Calculated properties

| crystal | space group | case | method | remark | result |
|---|---|---|---|---|---|
| RuCo3Cu(11-20) slab | No. 160 | 5.1 Å thick film | DFT (PBEsol) | - | density of states N(E) averaged over approximately EF ± 0.2 eV 1.121 states/eV per atom; spin polarization near the Fermi level -31.78 %; maximum local spin moment 1.871 Bohr magnetons |
| Zr4NiGe | No. 97 | - | PET-OMat-S (machine-learned potential) | - | lowest zone-centre optic mode frequency (negative when imaginary) 67.49 cm⁻¹ |
| 6R-TaS2 | - | tin-on-tantalum substitution (site 2 of 2), sublattice concentration 1/8 | r²SCAN+rVV10 | - | cell parameter a 3.384 Å; cell parameter along the c axis 36.19 Å; average distance from the dopant site to its 6 nearest neighbors 2.588 Å; relative change in mean atomic volume 3.054 % |
| Sr4O3F2 | C2/m | (001) surface, 15.3 Å film | EV93 | - | EA 1.37 eV |
| Sc2Rh4Pt2B | No. 139 | neutral rhodium-on-platinum antisite defect, 36-atom supercell | HSE06 hybrid DFT | - | density of states N(E) averaged over approximately EF ± 0.4 eV 0.524 states/eV per atom |
| Ti3Cu2Al | No. 123 | neutral titanium-on-aluminum antisite defect, relative to the pure elements, supercell of 24 atoms | TM | doubtful: it includes the strain energy of another functional's geometry | energy of formation 0.96 eV |
| rutile MoO2 | - | - | vdW-DF2 | - | net spin moment 0.65 μB/atom |
| In2SnTe | I-42d | Zn substituting for In, 1 in 16 | HSE06 hybrid DFT | - | calculated widest band gap in the vicinity of the Fermi level 0.223 eV; calculated HOMO-LUMO energy gap ΔEHL 0.000 eV |